Computed values

At the r2SCAN level, KNa2Cu2AgP2 (P2/c) shows an enthalpy of formation of -0.42 eV per atom.
According to HSE06, LaGeSbO6 (P312) has an enthalpy of formation of -2.23 eV per atom.
According to r²SCAN+rVV10, PbSnGe2Te4 (R3m) has an enthalpy of formation of -0.19 eV per atom.
According to r2SCAN, Cs8Co3FeW3ReN14 (P1) has a ρ_calc of 5.83 g/cm^3, a decomposition energy (negative if stable) of 75 meV atom⁻¹ and an atomisation energy per atom of 4.50 eV per atom.
According to r²SCAN+rVV10, Cu2Al2Te3S (C2) has a ρ_calc of 5.04 g/cm^3, a decomposition energy (negative if stable) of 33 meV atom⁻¹ and an atomisation energy per atom of 3.80 eV per atom.
According to r2SCAN, the (01-11) surface of Nb2C (P-3m1) has a specific surface energy of 2.46 J/m2.
At the r²SCANh level, Ca7Ta16TeO48 (Cm) shows a computed band gap of 1.68 eV.
At the HSE06 level, C4S6 (P21/c) shows a computed min. direct gap of 2.35 eV.
At the r2SCAN level, the Mn-Ni-Bi compound Mn4NiBi3 (P2/m) shows a ρ_calc of 8.24 g/cm^3, a decomposition energy (negative if stable) of 145 meV atom⁻¹, an atomisation energy per atom of 3.01 eV per atom and an electronic density of states at the Fermi level N(E_F) of 0.48 per eV per atom.
According to r2SCAN, Ba3AgCdS3F3 (C222) has a ρ_calc of 5.24 g/cm^3, a decomposition energy (negative if stable) of 14 meV atom⁻¹ and an atomisation energy per atom of 4.51 eV per atom.
At the r2SCAN level, rutile-type zinc fluoride shows a self-trapped hole (STH) binding energy of 0.94 eV and an ε_STH − ε_VBM of 2.52 eV.
At the r²SCAN+D4 level, Pt2GaGeSe8 (C2/m) shows a volume per atom of 23.4 A^3/atom.